{"formula": "C2H3AgClN", "sg": "P2_1/m", "case": "pressurized to 1.5 GPa", "xc": "DSH", "calculated VBM–CBM gap [eV]": 6.03}